CrTa5 (space group No. 12) | MACE-MPA-0 (machine-learned potential) | VRH shear modulus G 59.09 GPa | Hill-averaged Young's modulus 162.8 GPa | Poisson's ratio from the Hill-averaged bulk and shear moduli 0.377 | polycrystalline P-wave velocity 4.395 km s⁻¹ | v_t (polycrystal) 1.951 km s⁻¹ | Debye temperature from elastic wave velocities 254.6 K
Cu3Co2Pt4 (space group C2/m) | MACE-MPA-0 (machine-learned potential) | VRH shear modulus G 70.86 GPa | Hill-averaged Young's modulus 189.5 GPa | highest Γ-point phonon frequency of the simulation cell 208.0 cm^-1 | Poisson's ratio from the Hill-averaged bulk and shear moduli 0.337 | polycrystalline P-wave velocity 4.409 km s⁻¹ | v_t (polycrystal) 2.186 km s⁻¹
Al4Sc3YO12 (space group No. 6) | SevenNet-0 (machine-learned potential) | VRH shear modulus G 104.6 GPa | Hill-averaged Young's modulus 267.8 GPa | highest Γ-point phonon frequency of the simulation cell 704.4 cm^-1 | mixing energy relative to ScAlO3 and YAlO3 in the Pnma structure 10.32 meV atom⁻¹ | Poisson's ratio from the Hill-averaged bulk and shear moduli 0.280 | polycrystalline P-wave velocity 8.788 km s⁻¹
Zr2Hf2MgSr3Sb8 (space group No. 12) | PET-OMat-S (machine-learned potential) | VRH shear modulus G 22.60 GPa | Hill-averaged Young's modulus 59.03 GPa | highest Γ-point phonon frequency of the simulation cell 175.6 cm^-1 | mixing energy relative to Mg2HfZrSb4 and Sr2HfZrSb4 in the P2/m structure 20.05 meV atom⁻¹ | Poisson's ratio from the Hill-averaged bulk and shear moduli 0.306 | polycrystalline P-wave velocity 3.563 km s⁻¹
In4SiCS2 (space group I-42m) | hybrid DFT (HSE06) | VRH shear modulus G 33.14 GPa | Hill-averaged Young's modulus 85.77 GPa | mixing energy relative to In2CS and In2SiS in the P-4m2 structure -1.661 meV atom⁻¹ | Poisson's ratio from the Hill-averaged bulk and shear moduli 0.294 | polycrystalline P-wave velocity 4.799 km s⁻¹ | v_t (polycrystal) 2.593 km s⁻¹
GaLaSe2 (space group No. 6) | DFT (PBEsol) | VRH shear modulus G 39.64 GPa | Hill-averaged Young's modulus 99.06 GPa | Poisson's ratio from the Hill-averaged bulk and shear moduli 0.249
Ni5Fe (space group No. 65) | MEAM (force field) | VRH shear modulus G 88.86 GPa | Hill-averaged Young's modulus 229.5 GPa | Poisson's ratio from the Hill-averaged bulk and shear moduli 0.291 | polycrystalline P-wave velocity 5.895 km s⁻¹ | v_t (polycrystal) 3.199 km s⁻¹ | Debye temperature from elastic wave velocities 475.9 K
ScY2C (space group No. 15) | PET-OMAD-S (machine-learned potential) | VRH shear modulus G 33.49 GPa | Hill-averaged Young's modulus 84.09 GPa | highest Γ-point phonon frequency of the simulation cell 477.2 cm^-1 | mixing energy relative to Y3C and Sc3C in the Immm structure 29.63 meV atom⁻¹ | Poisson's ratio from the Hill-averaged bulk and shear moduli 0.255 | polycrystalline P-wave velocity 4.857 km s⁻¹
CaSrBa2Te4 (space group No. 10) | MACE-MPA-0 (machine-learned potential) | VRH shear modulus G 20.54 GPa | Hill-averaged Young's modulus 51.03 GPa | Poisson's ratio from the Hill-averaged bulk and shear moduli 0.242 | polycrystalline P-wave velocity 3.554 km s⁻¹ | v_t (polycrystal) 2.073 km s⁻¹ | Debye temperature from elastic wave velocities 200.8 K
Cu7Pd5 (space group No. 12) | PET-OMAD-S (machine-learned potential) | VRH shear modulus G 50.18 GPa | Hill-averaged Young's modulus 137.0 GPa | Poisson's ratio from the Hill-averaged bulk and shear moduli 0.365
MnMoNb6 (space group No. 65) | SevenNet-0 (machine-learned potential) | VRH shear modulus G 23.21 GPa | Hill-averaged Young's modulus 66.98 GPa | Poisson's ratio from the Hill-averaged bulk and shear moduli 0.443 | polycrystalline P-wave velocity 5.147 km s⁻¹ | v_t (polycrystal) 1.644 km s⁻¹ | Debye temperature from elastic wave velocities 216.2 K
Ru2Co3Mn (space group No. 38) | SevenNet-l3i5 (machine-learned potential) | VRH shear modulus G 80.23 GPa | Hill-averaged Young's modulus 209.1 GPa | highest Γ-point phonon frequency of the simulation cell 298.9 cm^-1 | mixing energy relative to MnRu5 and MnCo5 in the Amm2 structure 94.84 meV atom⁻¹ | Poisson's ratio from the Hill-averaged bulk and shear moduli 0.303 | polycrystalline P-wave velocity 5.293 km s⁻¹
SrIn2O4 (space group Fd-3m) | DFT (r2SCAN) | VRH shear modulus G 30.86 GPa | Hill-averaged Young's modulus 85.76 GPa | single-crystal elastic constant C11 147.1 GPa | single-crystal elastic constant C12 120.4 GPa | single-crystal elastic constant C44 53.54 GPa | Poisson's ratio from the Hill-averaged bulk and shear moduli 0.390
LaNa2SbTe2S2 (space group No. 10) | PET-OMAD-S (machine-learned potential) | VRH shear modulus G 15.85 GPa | Hill-averaged Young's modulus 38.62 GPa | highest Γ-point phonon frequency of the simulation cell 212.3 cm^-1 | Poisson's ratio from the Hill-averaged bulk and shear moduli 0.219 | polycrystalline P-wave velocity 3.111 km s⁻¹ | v_t (polycrystal) 1.867 km s⁻¹
Ni6SnMn (space group No. 225) | PET-OMat-S (machine-learned potential) | VRH shear modulus G 75.80 GPa | Hill-averaged Young's modulus 197.4 GPa | highest Γ-point phonon frequency of the simulation cell 293.2 cm^-1 | mixing energy relative to MnNi3 and SnNi3 in the Pm-3m structure 38.08 meV atom⁻¹ | Poisson's ratio from the Hill-averaged bulk and shear moduli 0.302 | polycrystalline P-wave velocity 5.454 km s⁻¹
In3RuY2 (space group No. 194) | PET-MAD-S 1.6 (machine-learned potential) | VRH shear modulus G 49.82 GPa | Hill-averaged Young's modulus 124.9 GPa | single-crystal elastic constant C11 130.8 GPa | single-crystal elastic constant C12 64.49 GPa | single-crystal elastic constant C13 49.25 GPa | single-crystal elastic constant C33 173.3 GPa
Ni6ErYSi4 (space group No. 191) | PET-OMat-S (machine-learned potential) (remark: not the ground state) | VRH shear modulus G 75.85 GPa | Hill-averaged Young's modulus 195.1 GPa | single-crystal elastic constant C11 232.2 GPa | single-crystal elastic constant C12 98.00 GPa | single-crystal elastic constant C13 105.0 GPa | single-crystal elastic constant C33 298.8 GPa
BaAu2Sn (space group P63/mmc) | PET-OMat-S (machine-learned potential) | VRH shear modulus G 15.35 GPa | Hill-averaged Young's modulus 41.01 GPa | single-crystal elastic constant C11 69.76 GPa | single-crystal elastic constant C12 41.22 GPa | single-crystal elastic constant C13 27.69 GPa | single-crystal elastic constant C33 51.13 GPa
NbTiGe (space group No. 189) | MACE-MPA-0 (machine-learned potential) | VRH shear modulus G 96.45 GPa | Hill-averaged Young's modulus 246.3 GPa | single-crystal elastic constant C11 296.4 GPa | single-crystal elastic constant C12 121.0 GPa | single-crystal elastic constant C13 135.5 GPa | single-crystal elastic constant C33 278.6 GPa
AuRbO (space group No. 139) | DFT (r2SCAN) | VRH shear modulus G 12.88 GPa | Hill-averaged Young's modulus 33.89 GPa | single-crystal elastic constant C11 56.49 GPa | single-crystal elastic constant C12 24.24 GPa | single-crystal elastic constant C13 14.55 GPa | single-crystal elastic constant C33 56.37 GPa
YGe2TaO8 (space group No. 119) | DFT (r2SCAN) | VRH shear modulus G 88.87 GPa | Hill-averaged Young's modulus 233.1 GPa | single-crystal elastic constant C11 370.1 GPa | single-crystal elastic constant C12 71.18 GPa
Cu2CoSc3 (space group No. 123) | PET-OMat-S (machine-learned potential) | VRH shear modulus G 40.08 GPa | Hill-averaged Young's modulus 105.6 GPa | single-crystal elastic constant C11 138.6 GPa | single-crystal elastic constant C12 73.91 GPa | single-crystal elastic constant C13 77.84 GPa | single-crystal elastic constant C33 132.2 GPa
ordered Zr0.25Ti1.75O (space group No. 156) | SevenNet-l3i5 (machine-learned potential) | VRH shear modulus G 90.88 GPa | Hill-averaged Young's modulus 235.0 GPa | highest Γ-point phonon frequency of the simulation cell 463.5 cm^-1 | mixing energy relative to Ti2O and Zr2O in the P-3m1 structure 0.030 meV atom⁻¹ | Poisson's ratio from the Hill-averaged bulk and shear moduli 0.293 | polycrystalline P-wave velocity 7.624 km s⁻¹
InAlPd4La (space group No. 119) | PET-OMat-S (machine-learned potential) | VRH shear modulus G 30.71 GPa | Hill-averaged Young's modulus 84.25 GPa | highest Γ-point phonon frequency of the simulation cell 295.8 cm^-1 | mixing energy relative to LaPd4In2 and LaPd4Al2 in the I4/mmm structure 15.8 meV atom⁻¹ | Poisson's ratio from the Hill-averaged bulk and shear moduli 0.372 | polycrystalline P-wave velocity 4.094 km s⁻¹